At the GGA-PBEsol level, rhombohedral PbBi₂SnO₆ (R3) shows a formation enthalpy of -1.30 eV/atom.

At the GGA-PBEsol level, AgY2ScC (P4/mmm) shows a calculated band gap Eg of 0.00 eV.

According to SCAN+rVV10, tetragonal GaGe₂Sb (I4̄2d) has a density of states N(E) averaged over approximately EF ± 0.2 eV of 0.028 states/eV per atom.

At the HSE06 level, Si2MoWO10 (P-1) shows a calculated band gap Eg of 3.39 eV.

At the GGA-PBEsol level, monoclinic K₂HgCl₄ (C2/m) shows a formation enthalpy of -1.44 eV/atom.

According to rVV10, cubic MgTiPd₂ (Fm3̄m) (remark: without LO-TO splitting) has a highest Γ-point phonon frequency of 275 1/cm.

At the PET-OMat-S+D3(BJ) (machine-learned potential) level, triclinic MgBiSbF₁₂ (P1) (+1.5% (001) biaxial strain) shows an E_strain of 0.980 meV/atom and a mean in-plane stress σ∥ (positive = tensile) of 0.729 GPa.

At the r2SCAN+D3(BJ) level, cubic BNbO₄ (F4̄3m) (+2% (001) biaxial strain) shows an ε(0) of 5.6.

At the LDA level, rhombohedral Mo₂CGe (R3m) shows a density of states N(E) averaged over approximately EF ± 0.2 eV of 0.591 states/eV per atom and a Fermi-surface average of vF of 4.424 10⁵ m/s.

At the r²SCAN level, hexagonal MgLaSn (P6₃/mmc) shows a formation enthalpy of -0.67 eV/atom.

According to PET-OMat-S (machine-learned potential), tetragonal MoIrGeSi (P4mm) has a GH of 47.78 GPa, a Young's modulus (Voigt–Reuss–Hill average) of 133.0 GPa, a second-order elastic constant C11 of 260.6 GPa, a second-order elastic constant C12 of 210.9 GPa, a second-order elastic constant C13 of 144.5 GPa and a second-order elastic constant C33 of 316.8 GPa.

At the GGA-PBEsol level, WNi3Ga2 (P4/mmm) shows a second-order elastic constant C33 of 227.3 GPa, a second-order elastic constant C44 of 124.2 GPa, an isotropically averaged Drude plasma energy of 5.653 eV, an ωp (basal plane) of 6.073 eV, a free-carrier plasma energy in the c direction of 4.702 eV and a direction-averaged resistivity scaling figure of merit (ρ0λ) of 8.286 10⁻¹⁶ Ω m².

According to r²SCAN, trigonal KGaO₂ (P3̄m1) has a formation enthalpy of -1.89 eV/atom.

At the LDA level, rhombohedral ordered Ga₀.₄Al₀.₆As (R3m) (under an applied pressure of 4 GPa) shows an average volume per atom of 21.2 Å³ per atom.

According to AM05+SOC, orthorhombic CaLaIrIn (Amm2) has a calculated band gap Eg of 0.00 eV.

According to HSE06, FrInO2 (I-42d) (-1% uniaxial strain along [100]) has a calculated band gap Eg of 3.13 eV.